r²SCAN+rVV10 gives YbFrI₃ [No. 63] a formation energy of -1.76 eV/atom.
r2SCAN gives GaAu₂Ge [No. 160] a formation energy of 0.03 eV/atom.
r²SCAN+U predicts that Ba2MgFeO6 [Fm-3m] has a formation energy of -2.27 eV/atom.
r2SCAN predicts that AuCu₄Sc₅ [No. 123] has a formation energy of -0.39 eV/atom.
r2SCAN predicts that Sc6MnCu5 [Immm] has a formation energy of -0.21 eV/atom.
r²SCAN+rVV10 gives In₃Se₂S₂ [No. 12] a formation energy of -0.61 eV/atom.
r²SCAN+U gives InFe₄BaO₇ [No. 4] a formation energy of -1.83 eV/atom.
r2SCAN gives MnSr₄N₄ [No. 2] a formation energy of -0.78 eV/atom.
r2SCAN predicts that Bi₂MnHf₆ [No. 189] has a formation energy of -0.20 eV/atom.
r²SCAN+U gives Cr₃MgO₉ [No. 9] a formation energy of -1.87 eV/atom.
r2SCAN gives Rh₃NdC [No. 221] a formation energy of -0.44 eV/atom.
r2SCAN gives scheelite-type Mo₂YLiO₈ [No. 82] a formation energy of -2.61 eV/atom.
r²SCAN+rVV10 gives NbCs₂Cl₆ [No. 139] a formation energy of -2.06 eV/atom. When NbCs2Cl6 (Fm-3m) is measured, the formation enthalpy is -1663 kJ/mol.
r2SCAN gives Cu₂O [No. 227] a formation energy of -0.27 eV/atom. Measurements on Cu2O (cubic, Pn-3m) find a formation enthalpy of -166.7 kJ/mol (298 K).
r2SCAN predicts that CoSbSe [No. 10] has a formation energy of -0.18 eV/atom.
r²SCAN+rVV10 predicts that K₂SCl₆ [No. 225] has a formation energy of -1.25 eV/atom.